First-principles data

1. NaLi2SiF8 [P2/m]: r²SCAN shifted to the HSE06 gap onset of direct absorption at 1 per μm 4.02 eV, calculated onset above band gap 0.23 eV, onset of direct absorption at 10 per μm 5.27 eV, direct absorption at 589 nm 0.00 per μm, efficiency of an ideal solar cell 0.5 μm thick by direct absorption 0.0 %
2. Ta2WTe6 [C2/m]: r²SCAN+rVV10 volume 27 Å³ per atom
3. RbCaCdBr5 [C2/c]: r²SCAN+rVV10 calculated least direct gap 3.90 eV
4. ordered Zr0.5Ti1.5Fe [P4/mmm, #123]: r2SCAN interband ε2 (0.5 eV) 70, interband ε2 (0.75 eV) 53, interband ε2 (1 eV) 37, interband ε2 (1.25 eV) 30, interband ε2 (1.5 eV) 30, interband ε2 (2 eV) 24
5. FeRhO4 [P21/c]: r²SCAN+U net magnetic moment 0.5 μB per atom
6. Cd2Rb2STe2 [C2/m, #12]: r²SCAN+rVV10 mean Bader basin volume (Rb) 29.8 Å³, mean Bader basin volume (Cd) 22.7 Å³, mean Bader basin volume (Te) 50.7 Å³, mean Bader basin volume (S) 34.1 Å³
7. C13H11BrO2S [P-1, #2]: r²SCAN+rVV10 hole mass (at 21° from [1−11]) 21 m_e, hole mass (at 11° from [110]) 25 m_e
8. Ir2Sc4Si [R-3m, #166]: r2SCAN interband ε2 (0.5 eV) 31, interband ε2 (0.75 eV) 19, interband ε2 (1 eV) 24, interband ε2 (1.25 eV) 28, interband ε2 (1.5 eV) 26, interband ε2 (2 eV) 16
9. GaZn4Zr5 [P4/mmm, #123]: r2SCAN states at the Fermi level 0.49 per eV per atom
10. CrFe2 [I4/mmm, #139]: r2SCAN states at the Fermi level per eV per atom of its element (Cr 3d) 1.15, states at the Fermi level per eV per atom of its element (Fe 3d) 0.49
11. Cu3Se2 [R32, #155]: HSE06 calculated band gap 0.0 eV
12. Rh2VSi [Cmcm]: r2SCAN shear modulus 105 GPa, Young's modulus 272 GPa, Poisson ratio 0.30, density 8.83 g/cm³, hydrostatic bulk modulus 223 GPa, universal anisotropy index 0.14